{"compound": "trigonal Ag₂AlGaO₄", "space_group": "P3̄m1, #164", "system": "1/1 superlattice", "method": "HSE06 hybrid DFT", "E_form [eV per atom]": -1.68}
{"compound": "PtSi2", "space_group": "Fm-3m", "method": "RPA@r²SCAN", "E_form [eV per atom]": -0.34}
{"compound": "rock-salt SrO", "space_group": "Fm-3m", "method": "AM05", "E_form [eV per atom]": -2.87, "experimental value": "formation enthalpy = -141.1 kcal/mol, or -3.059 eV/atom (298 K)"}
{"compound": "cubic TiFe₄Zn", "space_group": "F4̄3m, #216", "method": "SevenNet-l3i5 (machine-learned potential)", "E_form [eV per atom]": -0.19}
{"compound": "tetragonal IrRh₂Al₃", "space_group": "P4/mmm, #123", "method": "DFT-LDA", "remark": "doubtful: it includes the strain energy of another functional's geometry", "E_form [eV per atom]": -1.07}
{"compound": "cubic Ti₃Sn", "space_group": "Pm3̄n, #223", "method": "r2SCAN meta-GGA", "E_form [eV per atom]": -0.32}
{"compound": "tetragonal AgIn₃Sb₂Se₂", "space_group": "P4̄m2, #115", "method": "r2SCAN meta-GGA", "E_form [eV per atom]": -0.35}
{"compound": "LuGe", "space_group": "Cmcm", "method": "WC", "remark": "doubtful: it includes the strain energy of another functional's geometry", "E_form [eV per atom]": -0.85}